Task: estimate the evGW0 result for C3N6Sc2 [No. 167].
Answer: calculated band gap 6.0 eV

Q: What does r²SCAN give for interstitial F in monoclinic ZrO2 [P21/c]?
A: The binding energy of one added F atom is 0.23 eV, the volume that one added F atom takes up is -0.2 Å³ and the change of the cell's net moment with one F atom added is 1 μB.

Q: What does r²SCAN give for TaIrSi [Pnma]?
A: The energy of formation is -0.9 eV per atom.

Task: estimate the HSE result for Ag2MgS4Si [No. 7].
Answer: calculated least direct gap 3.28 eV and calculated band gap with spin-orbit coupling 3.14 eV

Task: estimate the r2SCAN+rVV10 result for As2BeGe (102) [No. 122].
Answer: surface energy 1.1 J/m²

Task: estimate the r²SCAN result for YCo2In [Pmma].
Answer: energy of the cheapest swap of two unlike atoms 1.23 eV

Q: What does r²SCAN give for Hf2N3Ti2 (31-1) [No. 12]?
A: The work function is 3.0 eV.

Task: estimate the r²SCAN result for Cr7N16Pt [No. 38].
Answer: largest atomic moment 1.73 μB, magnetisation 0.10 T and size of the spin polarisation at Fermi level 2 %

Q: What does r²SCAN give for Heusler Co2SiV (110)?
A: The surface energy is 2.5 J/m².

Task: estimate the HSE result for CrLuMgS4 [No. 74].
Answer: calculated band gap 2.4 eV

Task: estimate the r²SCAN result for Ge4Hf5Ta (111) [No. 83].
Answer: surface energy 2.0 J/m²

Q: What does r2SCAN+rVV10 give for Bi3In4Pb (103) [No. 140]?
A: The work function is 4.1 eV.

Q: What does r2SCAN+rVV10 give for the (100) surface of Hf2NbGe2 [P4/mbm]?
A: The work function is 4.0 eV.

Task: estimate the r²SCAN result for ErPt5 [P6/mmm].
Answer: energy of formation -0.7 eV per atom

Q: What does r2SCAN+rVV10 give for YBiS3 [P21/m]?
A: The bulk modulus is 38 GPa.

Q: What does GGA-PBEsol give for GaOTi2 [No. 194]?
A: The net moment is 0.0 μB per atom.

Task: estimate the r²SCAN result for the He interstitial (He_i) in wadsleyite (Mg2O4Si) [No. 74].
Answer: binding energy of one added He atom -1.85 eV, volume that one added He atom takes up 4.3 Å³ and change of the cell's net moment with one He atom added 0.00 μB

Task: estimate the r²SCAN result for SiTa2 (100) [No. 70].
Answer: work function 4.3 eV

Q: What does r²SCAN give for Al4Fe3 (001) [No. 139]?
A: The surface energy is 1.3 J/m².

Task: estimate the r²SCAN result for La2Mg3Sn4 [No. 64].
Answer: energy of formation -0.6 eV per atom

Task: estimate the a hydrogen-like model (on r2SCAN+rVV10's band mass) result for interstitial F in tetradymite-type Bi2Te2Se [R-3m] (remark: a hydrogen-like estimate).
Answer: defect's acceptor level, above the valence-band top 0.00 eV and defect's deepest level, from the nearer band edge 0.00 eV

Task: estimate the r2SCAN+rVV10 result for AuAsSe [Pnma].
Answer: density 7.92 g/cm³, energy above competing phases 160 meV/atom, cohesive energy 3.14 eV/atom and states at Fermi level 0.16 per eV per atom

Q: What does r²SCAN give for orthorhombic BaSi2 [Pnma]?
A: The shear modulus is 21 GPa and the Young's modulus is 51 GPa.

Q: What does r2SCANh give for CaTe4Tm2 [No. 10] (remark: 4f levels left out)?
A: The calculated band gap is 1.4 eV.

Q: What does r2SCAN+rVV10 give for the (110) surface of chalcopyrite CuGaTe2 [I-42d]?
A: The semilocal electron affinity is 3.99 eV and the semilocal ionisation energy is 4.76 eV.

Q: What does HSE give for Cd4Se5Zn [No. 160]?
A: The calculated least direct gap is 1.57 eV and the calculated band gap with spin-orbit coupling is 1.43 eV.

Q: What does r²SCAN give for BaIrO2 [No. 63]?
A: The density is 8.69 g/cm³, the energy above competing phases is 112 meV/atom, the cohesive energy is 5.47 eV/atom and the states at Fermi level is 0.23 per eV per atom.

Q: What does RPBE give for the (10-11) surface of MoP [P-6m2]?
A: The adsorption energy of whole NH3 in RPBE is -0.71 eV.

Task: estimate the the single-layer tool (HSE06, on r2SCAN+rVV10's structure) result for STeZr [No. 11] (orbitals: S Te Zr).
Answer: band gap of a free layer in HSE06 0.40 eV

Q: What does r²SCAN give for AlCuOSe [No. 129]?
A: The net moment is 0.0 μB per atom.

Q: What does r2SCAN+rVV10 give for STe2Zn3 [No. 9]?
A: The bulk modulus is 60 GPa.

Q: What does r²SCAN give for AuCu3-type Pb3Pu?
A: The net moment is 0.0 μB per atom.